DFT results

According to transition-state theory on rev-vdW-DF2//r²SCAN+rVV10, trichloro(cyclopentadienyl)hafnium adsorbed on bare ruthenium(0001) (A = 1.01 nm² per cell) (remark: this method missed its lab check on desorption; the adsorbed molecule has a nearly broken bond) has a molecular desorption activation energy from the local Arrhenius slope at 250 °C of 3.03 eV, a log10 of the rate constant for non-dissociative desorption in s⁻¹ at 150 °C of -17.3, a log10 of the rate constant for non-dissociative desorption in s⁻¹ at 250 °C of -10.4, a log10 of the rate constant for non-dissociative desorption in s⁻¹ at 350 °C of -5.7 and a log10 of the rate constant for non-dissociative desorption in s⁻¹ at 450 °C of -2.4.
According to transition-state theory on r²SCAN+rVV10, SiH3(NSi2H6) adsorbed on methylated amorphous SiO2 (a model of SiOCH), with 2.8 Si-CH3 and 1.4 OH per nm² (1.45 nm² cell) (remark: not checked against measurements; one patch of a glass that a learned potential made; the slab may have a lower form) has a molecular desorption activation energy from the local Arrhenius slope at 250 °C of 0.42 eV, a log10 of the prefactor of molecular desorption in s⁻¹ at 250 °C of 16.7, a log10 of the rate constant for non-dissociative desorption in s⁻¹ at 150 °C of 11.7 and a log10 of the rate constant for non-dissociative desorption in s⁻¹ at 250 °C of 12.7.
According to transition-state theory on optB88-vdW//r²SCAN+rVV10, H2 adsorbed on amorphous Si3N4 with 4.3 NH2 and 4.3 NH per nm², carrying the product of N-H* + Ru(EtCp)2 → N-Ru(EtCp)* + EtCpH (1.16 nm² cell) (remark: not checked against measurements; one patch of a glass that a learned potential made; the precursor's own reaction is doubtful; the slab has a lower form) has a molecular desorption activation energy from the local Arrhenius slope at 250 °C of 0.02 eV, a log10 of the rate constant for non-dissociative desorption in s⁻¹ at 150 °C of 12.6, a log10 of the rate constant for non-dissociative desorption in s⁻¹ at 250 °C of 12.6, a log10 of the rate constant for non-dissociative desorption in s⁻¹ at 350 °C of 12.7 and a log10 of the rate constant for non-dissociative desorption in s⁻¹ at 450 °C of 12.7.
According to transition-state theory on r²SCAN+rVV10, bis(cyclopentadienyl)dihydridomolybdenum adsorbed on a full inhibitor layer of aniline (bound by aniline → C6H6N* + ½ H2; 2.6 per nm²), less one molecule per cell, on bare molybdenum(110) (A = 1.54 nm² per cell) (remark: not checked against measurements; with estimated vibrations) has a molecular desorption activation energy from the local Arrhenius slope at 250 °C of 2.39 eV, a log10 of the prefactor of molecular desorption in s⁻¹ at 250 °C of 18.5, a log10 of the rate constant for non-dissociative desorption in s⁻¹ at 150 °C of -9.9, a log10 of the rate constant for non-dissociative desorption in s⁻¹ at 250 °C of -4.5 and a log10 of the rate constant for non-dissociative desorption in s⁻¹ at 350 °C of -0.8.
According to transition-state theory on ωB97M-V//r²SCAN+rVV10, HfCl4 adsorbed on bare amorphous HfO2 (1.19 nm² cell) (remark: not checked against measurements; one patch of a glass that a learned potential made; the adsorbed molecule has a nearly broken bond) has a molecular desorption activation energy from the local Arrhenius slope at 250 °C of 3.85 eV, a log10 of the rate constant for non-dissociative desorption in s⁻¹ at 150 °C of -28.6, a log10 of the rate constant for non-dissociative desorption in s⁻¹ at 250 °C of -19.9, a log10 of the rate constant for non-dissociative desorption in s⁻¹ at 350 °C of -13.9 and a log10 of the rate constant for non-dissociative desorption in s⁻¹ at 450 °C of -9.7.
At the transition-state theory on optB88-vdW//r²SCAN+rVV10 level, MoO2Cl2 adsorbed on a full inhibitor layer of pyrrole (bound by pyrrole + OH* → C4H4N* + H2O; 2.7 per nm²), less one molecule per cell, on amorphous Al₂O₃ film surface with an areal OH density of 7.2/nm² (A = 1.11 nm² per cell) (remark: not checked against measurements; one patch of a glass that a learned potential made; the slab has a lower form; with estimated vibrations) shows a molecular desorption activation energy from the local Arrhenius slope at 400 °C of 1.09 eV, a log10 of the rate constant for non-dissociative desorption in s⁻¹ at 250 °C of 6.8, a log10 of the rate constant for non-dissociative desorption in s⁻¹ at 400 °C of 9.2 and a log10 of the rate constant for non-dissociative desorption in s⁻¹ at 550 °C of 10.6.
At the transition-state theory on optB88-vdW//r²SCAN+rVV10 level, (cyclopentadienyl)tris(dimethylamido)hafnium adsorbed on a full inhibitor layer of acetylacetone (enol) (bound by Hacac → C5H7O2* + ½ H2; 2.7 per nm²) on bare tungsten(110) (A = 1.48 nm² per cell) (remark: not checked against measurements; with estimated vibrations) shows a molecular desorption activation energy from the local Arrhenius slope at 250 °C of 0.86 eV, a log10 of the rate constant for non-dissociative desorption in s⁻¹ at 150 °C of 8.9, a log10 of the rate constant for non-dissociative desorption in s⁻¹ at 250 °C of 10.8 and a log10 of the rate constant for non-dissociative desorption in s⁻¹ at 350 °C of 12.2.
At the transition-state theory on optB88-vdW//r²SCAN+rVV10 level, ethanol adsorbed on amorphous Ta₂O₅ film surface with an areal OH density of 4.7/nm² (A = 1.27 nm² per cell) (remark: not checked against measurements; one patch of a glass that a learned potential made; the slab has a lower form) shows a molecular desorption activation energy from the local Arrhenius slope at 250 °C of 1.11 eV, a log10 of the rate constant for non-dissociative desorption in s⁻¹ at 150 °C of 3.8, a log10 of the rate constant for non-dissociative desorption in s⁻¹ at 250 °C of 6.4, a log10 of the rate constant for non-dissociative desorption in s⁻¹ at 350 °C of 8.1 and a log10 of the rate constant for non-dissociative desorption in s⁻¹ at 450 °C of 9.3.
At the transition-state theory on optB88-vdW//r²SCAN+rVV10 level, tricarbonyl(trimethylenemethane)ruthenium adsorbed on a full inhibitor layer of iodoethane (bound by EtI → C2H5* + I*; 2.7 per nm²), less one molecule per cell, on bare copper(111) (A = 1.48 nm² per cell) (remark: not checked against measurements; with estimated vibrations) shows a molecular desorption activation energy from the local Arrhenius slope at 250 °C of 0.72 eV, a log10 of the rate constant for non-dissociative desorption in s⁻¹ at 150 °C of 8.9, a log10 of the rate constant for non-dissociative desorption in s⁻¹ at 250 °C of 10.6 and a log10 of the rate constant for non-dissociative desorption in s⁻¹ at 350 °C of 11.7.
At the transition-state theory on r²SCAN+rVV10 level, butanal adsorbed on amorphous TiO₂ film surface with an areal OH density of 4.1/nm² (A = 1.46 nm² per cell) (remark: not checked against measurements; one patch of a glass that a learned potential made) shows a molecular desorption activation energy from the local Arrhenius slope at 250 °C of 1.10 eV, a log10 of the prefactor of molecular desorption in s⁻¹ at 250 °C of 17.7, a log10 of the rate constant for non-dissociative desorption in s⁻¹ at 150 °C of 4.6, a log10 of the rate constant for non-dissociative desorption in s⁻¹ at 250 °C of 7.1, a log10 of the rate constant for non-dissociative desorption in s⁻¹ at 350 °C of 8.8 and a log10 of the rate constant for non-dissociative desorption in s⁻¹ at 450 °C of 10.0.
At the transition-state theory on rev-vdW-DF2//r²SCAN+rVV10 level, WCl5 adsorbed on a full inhibitor layer of aniline (bound by aniline → C6H6N* + ½ H2; 4.5 per nm²), less one molecule per cell, on bare (100) face of TiN (A = 1.78 nm² per cell) (remark: not checked against measurements; the adsorbed precursor is ionized, so this holds only at about one per cell; with estimated vibrations) shows a molecular desorption activation energy from the local Arrhenius slope at 400 °C of 0.71 eV, a log10 of the rate constant for non-dissociative desorption in s⁻¹ at 250 °C of 10.1, a log10 of the rate constant for non-dissociative desorption in s⁻¹ at 400 °C of 11.7 and a log10 of the rate constant for non-dissociative desorption in s⁻¹ at 550 °C of 12.6.